When Hf2S3Se (space group Pm) is calculated with hybrid DFT (HSE06) (remark: doubtful: it includes the strain energy of another functional's geometry), the formation energy from the elements is -1.69 eV per atom.